DFT results

We ran SevenNet-l3i5 (machine-learned potential) on In2Ga2STe3 (R3m) (remark: without LO-TO splitting) and found that its highest optical phonon frequency at Γ is 146 cm-1.
We ran GAM on ZrAu2Ga (Fm-3m) (remark: without LO-TO splitting) and found that its highest optical phonon frequency at Γ is 162 cm-1.
We ran PBEsol on ScHfP2 (I41/amd) (remark: without LO-TO splitting) and found that its highest optical phonon frequency at Γ is 364 cm-1.
When GaAl3N2P2 (Cm) is calculated with PET-OMAD-S (machine-learned potential) (remark: without LO-TO splitting), the highest optical phonon frequency at Γ is 652 cm-1.
When TlInF3 (I4/mmm) is calculated with SevenNet-l3i5 (machine-learned potential) (remark: without LO-TO splitting), the highest optical phonon frequency at Γ is 393 cm-1.
When Rh4Ni (R-3m) is calculated with r2SCAN (remark: without LO-TO splitting), the highest optical phonon frequency at Γ is 260 cm-1.
When Pt4Ag5 (I4/mmm) is calculated with EAM (force field) (remark: without LO-TO splitting), the highest optical phonon frequency at Γ is 182 cm-1.
When Ba2CrO3F (P4/nmm) is calculated with PET-OMat-S (machine-learned potential) (remark: without LO-TO splitting), the highest optical phonon frequency at Γ is 575 cm-1.
We ran PBEsol on ordered Hg0.75Zn0.25Te (I-42m) (remark: without LO-TO splitting) and found that its highest optical phonon frequency at Γ is 173 cm-1.
We ran PBEsol on TaMo2 (P4/mmm) (remark: without LO-TO splitting) and found that its highest optical phonon frequency at Γ is 258 cm-1.
We ran MACE-MPA-0 (machine-learned potential) on Ir4Rh5Ni (P4/mmm) (remark: without LO-TO splitting) and found that its highest optical phonon frequency at Γ is 227 cm-1.
When VMn2As (Fm-3m) is calculated with PET-OMat-S (machine-learned potential) (remark: without LO-TO splitting), the highest optical phonon frequency at Γ is 289 cm-1.
We ran PBEsol on YAgSSe (P21) (remark: without LO-TO splitting) and found that its highest optical phonon frequency at Γ is 290 cm-1.
We ran PBEsol on CdZnGe2O6 (C2/c) (remark: without LO-TO splitting) and found that its highest optical phonon frequency at Γ is 836 cm-1.
When strontium tellurate (P2/c) is calculated with PBEsol (remark: without LO-TO splitting), the highest optical phonon frequency at Γ is 767 cm-1.
When Ta3IrRh2 (P4/mmm) is calculated with PBEsol (remark: without LO-TO splitting), the highest optical phonon frequency at Γ is 195 cm-1.
We ran PET-OMat-S (machine-learned potential) on Mn2CoNi (I-4m2) (remark: without LO-TO splitting) and found that its highest optical phonon frequency at Γ is 251 cm-1.
When Ag2RuBr6 (R-3) is calculated with BEEF-vdW (remark: without LO-TO splitting), the highest optical phonon frequency at Γ is 211 cm-1.
When Y5CuGa4 (P4/mmm) is calculated with PBEsol (remark: without LO-TO splitting), the highest optical phonon frequency at Γ is 170 cm-1.
When La3PdSn3Ge2 (P-62m) is calculated with PBEsol (remark: without LO-TO splitting), the highest optical phonon frequency at Γ is 170 cm-1.
When NiAgCu5 (I4mm) is calculated with EAM (force field) (remark: without LO-TO splitting), the highest optical phonon frequency at Γ is 265 cm-1.
When Ir2In3 (P-3m1) is calculated with LDA (remark: without LO-TO splitting), the highest optical phonon frequency at Γ is 206 cm-1.
We ran PBEsol on CsY2TlSe4 (P-6m2) (remark: without LO-TO splitting) and found that its highest optical phonon frequency at Γ is 224 cm-1.
We ran rVV10 on Zr2Pt3Se10 (C2/m) (remark: without LO-TO splitting) and found that its highest optical phonon frequency at Γ is 247 cm-1.